According to r²SCAN+D3(BJ), a sheet of alpha-ZrI2 [P21/m] (2 layers) has a mean electron effective mass of 0.62 m_e.
At the PET-OMat-S (machine-learned potential) level, CsRb2Au3As2 [R-3m] shows an elastic constant C44 of 6.23 GPa, a Poisson's ratio (Hill average) of 0.369, a longitudinal speed of sound in a polycrystal of 1.892 km/s, a transverse speed of sound in a polycrystal of 0.862 km/s and an elastic Debye temperature of 89.94 K.